tetragonal BTO in P4mm, tetragonal, platinum at an interstitial site by DD-RSH-CAM (remark: the perfect host is probably unstable at 0 K; a lower state may be missing; a further charge may be stable; this method missed its lab check) → highest stable charge 4 e, lowest stable charge 0.00 e
zincblende boron phosphide, cadmium on the boron site by DD-RSH-CAM (remark: this method missed its lab check) → highest stable charge 1 e, lowest stable charge -1 e
ordered Mg0.5Zn0.5Se in P-4m2, tetragonal, zirconium on the zinc site, alloy with ordered site occupancies by r2SCAN+rVV10 with HSE06 band edges → highest stable charge 2 e, lowest stable charge 0.00 e
ordered Sc0.125Al0.875N in Cm, monoclinic, bismuth on the aluminum site, ordered alloy, Wyckoff position 2a, coordinated by 4 N at an average distance of 1.91 Å by DD-RSH-CAM (remark: a further charge may be stable) → highest stable charge 2 e
rhombohedral bismuth(III) selenide in R-3m, rhombohedral, fluorine on the selenium site, 6c Wyckoff site, 3 Bi neighbors, mean distance 2.85 Å by r2SCAN+rVV10 with HSE06 band edges (remark: a further charge may be stable; this method missed its lab check) → highest stable charge 1 e, lowest stable charge 0.00 e
ordered AlSb0.5As0.5 in P-4m2, tetragonal, niobium on the aluminum site, alloy with ordered site occupancies by DFT-HSE06 → highest stable charge 1 e, lowest stable charge 0.00 e
stibnite antimony sulfide in Pnma, orthorhombic, boron at an interstitial site by DD-RSH-CAM (remark: a lower state may be missing; this method missed its lab check) → highest stable charge 3 e, lowest stable charge -1 e
Mg3CdTe4 in P-43m, Sc on Mg's site, an ordered alloy by DD-RSH-CAM (remark: a further charge may be stable; this method missed its lab check) → highest stable charge 1 e, lowest stable charge 0.00 e
Zn2SnO4 in P4122, interstitial F by DFT-HSE06 (remark: a lower state may be missing; the guest may have taken a host atom's site; this method missed its lab check) → highest stable charge 2 e
ZrSiO4 in I41/amd, Ir on Si's site by DD-RSH-CAM (remark: a further charge may be stable) → highest stable charge 3 e, lowest stable charge -5 e
rhombohedral bismuth(III) telluride, magnesium on the bismuth site by DD-RSH-CAM (remark: this method missed its lab check) → highest stable charge 0.00 e, lowest stable charge -1 e
zincblende cadmium telluride in F-43m, cubic, tantalum on the cadmium site by r2SCAN+rVV10 with HSE06 band edges (remark: a charge may not be stable; a further charge may be stable) → highest stable charge 3 e